Calculated properties

According to r²SCAN+rVV10, PdIn in Pm-3m ((111)-plane biaxial strain: +2%) has a density of states within about 0.2 eV of the Fermi energy of 0.323 states/eV per atom, an average v_F of 10.87 10⁵ m/s, a strain-induced change in total energy of 8.387 meV/atom and an average in-plane normal stress (+ tensile, − compressive) of 4.268 GPa. At the DFT-r2SCAN level, Ag2GeS3 in Cc shows an electron effective mass of 0.16 m_0. According to DFT-r2SCAN, In3Al2GaP5Bi in Cm has a ΔE_f of -0.36 eV/atom. According to DFT-PBEsol, lithium tetraiodoaluminate (LiAlI4) in I-4 ((100)-plane biaxial strain: -1.5%) (remark: without LO-TO splitting) has a highest optical phonon frequency at Γ of 337 cm^-1. At the DFT-PBEsol level, Al4NP2Sb in P-4m2 shows a lowest ω_opt(Γ) (< 0 if imaginary) of 58.05 cm^-1. At the DFT-PBEsol level, PbZn4Te3Se2 in C2/m shows a lowest ω_opt(Γ) (< 0 if imaginary) of -46.40 cm^-1. At the DFT-r2SCAN level, Lu3SeP2 in Immm shows a density of states within about 0.2 eV of the Fermi energy of 0.228 states/eV per atom, a VRH shear modulus G of 68.67 GPa, a VRH Young's modulus of 165.9 GPa, a ν_VRH of 0.208, a longitudinal sound velocity v_l (polycrystalline) of 4.645 km s⁻¹ and a transverse sound velocity v_t of the polycrystalline aggregate of 2.820 km s⁻¹. According to DFT-PBEsol, Pt3Se2 in R32 has a lowest ω_opt(Γ) (< 0 if imaginary) of 100.6 cm^-1.